Task: estimate the r2SCAN+rVV10 result for K3Cu3P2 (space group R-3m).
Answer: magnetic moment 0.00 μB per atom

Task: estimate the DFT (r2SCAN) result for Sr3Pt3Si (space group Pmmn).
Answer: magnetic moment 0.00 μB per atom

Q: What does DFT (r2SCAN) give for Li3MnO3 (space group P42/mnm)?
A: The magnetic moment is 0.00 μB per atom.

Q: What does r2SCAN+U give for LiV4O10 (space group Pmn21)?
A: The magnetic moment is 0.00 μB per atom.

Task: estimate the r2SCAN0 result for SrP2O6 (space group P21/c).
Answer: magnetic moment 0.00 μB per atom

Q: What does DFT (PBEsol) give for ScZr3N (space group Pm-3m)?
A: The magnetic moment is 0.00 μB per atom.

Task: estimate the r2SCAN+rVV10 result for In3TeSe3 (space group R-3).
Answer: magnetic moment 0.00 μB per atom

Q: What does DFT (r2SCAN) give for BaGeTeO6 (space group P-6c2)?
A: The magnetic moment is 0.00 μB per atom.

Q: What does DFT (r2SCAN) give for ErO(NO3) (space group Aem2) (remark: 4f moments left out)?
A: The magnetic moment is 0.00 μB per atom.

Q: What does DFT (r2SCAN) give for Sr2BiO4 (space group Pbam)?
A: The magnetic moment is 0.00 μB per atom.

Q: What does r2SCAN+rVV10 give for CdAlBiTe (space group Pmn21)?
A: The magnetic moment is 0.00 μB per atom.

Q: What does DFT (r2SCAN) give for Er5BS4 (space group I4/m) (remark: 4f moments left out)?
A: The magnetic moment is 0.00 μB per atom.

Q: What does r2SCAN+rVV10 give for KNbCl6 (space group C2/c)?
A: The magnetic moment is 0.00 μB per atom.

Task: estimate the DFT (r2SCAN) result for CsAlS2 (space group C2/c).
Answer: magnetic moment 0.00 μB per atom

Task: estimate the r2SCAN+rVV10 result for SrLa2Te3 (space group C2/m).
Answer: magnetic moment 0.00 μB per atom

Task: estimate the r2SCAN+U result for Rb6Mn3Cl14 (space group P3) (remark: the magnetic order is undecided).
Answer: magnetic moment 0.57 μB per atom